Task: estimate the r2SCAN result for BCGa (space group #187).
Answer: formation energy 0.27 eV/atom

Q: What does HSE06 give for Ga2SSe2 (space group #156) (P = 3 GPa)?
A: The calculated band gap is 0.00 eV.

Task: estimate the PET-OMat-S (machine-learned potential) result for Y2Sc3InAs6 (space group Cm).
Answer: formation energy -1.13 eV/atom

Task: estimate the RPBE result for AgGaSi (space group F-43m).
Answer: lowest optical phonon at the zone centre (negative if imaginary) 101.1 cm⁻¹

Task: estimate the PBE+D3(BJ) result for C7PbSi4 (space group #174) (+1.5% uniaxial strain parallel to [1-100]).
Answer: mean transverse strain -0.349 %

Q: What does LDA (VWN)+SOC give for CuAu-type BiLi?
A: The density of states within about 0.2 eV of the Fermi level is 0.331 states/eV per atom and the mean Fermi velocity is 11.32 10⁵ m/s.

Q: What does LDA give for CdZn3SSe3 (space group R3m) (+1% uniaxial strain along [1-100])?
A: The mean electron effective mass is 0.10 m_e.

Task: estimate the PET-OMAD-S (machine-learned potential) result for IrNa4O4 (space group #87) (remark: without LO-TO splitting).
Answer: highest zone-center phonon frequency 701 cm-1